Within r²SCAN+rVV10, the (1 0 0) Sc3HgN surface (Pm-3m) is found to have a surface energy of 1.8 J/m2.

the (1 1 0) LaAu surface (Cmcm) was studied in r2SCAN, where its surface energy equals 1.0 J/m2.

Within r²SCAN+rVV10, the (01-12) Rb4SrI6 surface (R-3c) is found to have a surface energy of 0.2 J/m2.

the (1 3 1) HfTa2Si6 surface (C222) was studied in r2SCAN, where its surface energy equals 2.1 J/m2.

Within r²SCAN+rVV10, the (10-14) surface of (CS2)(S12) (R-3m) is found to have a surface energy of 0.1 J/m2.

the (1 0 1) TaFeGe surface (Pnma) (no spin) was studied in PBEsol, where its surface energy equals 2.4 J/m2.

Within r2SCAN, the (021) surface of La8MnIr24Ga15 (Cmm2) is found to have a surface energy of 1.8 J/m2.

Within r2SCAN, the (211) surface of FeCo7 (Fm-3m) is found to have a surface energy of 2.7 J/m2.

The (101) surface of orthorhombic SrSnO3 (Pnma) was studied in PBEsol, where its surface energy equals 1.2 J/m2.

the (0 1 2) ordered Ba0.75Sr0.25Ag surface (Pm) was studied in r2SCAN, where its surface energy equals 0.5 J/m2.

Within r²SCAN+rVV10, the (2 0 1) SmSb3Se6 surface (P21/m) is found to have a surface energy of 0.4 J/m2.

the (2 1 0) Gd2Ni2Zn surface (P4/mbm) was studied in r2SCAN, where its surface energy equals 1.2 J/m2.

the (10-11) CrTa11N12 surface (R32) was studied in PBEsol, where its surface energy equals 3.2 J/m2.

the (1 0 0) aragonite-type SrCO3 surface was studied in r2SCAN, where its surface energy equals 0.6 J/m2.

the (0 1 2) Cu2CdGeTe2S2 surface (Fmm2) was studied in r²SCAN+rVV10 (remark: may be polar), where its surface energy equals 0.5 J/m2.

Within r2SCAN, the (0 0 1) CaFe2O4-type BaLa2O4 surface is found to have a surface energy of 0.7 J/m2.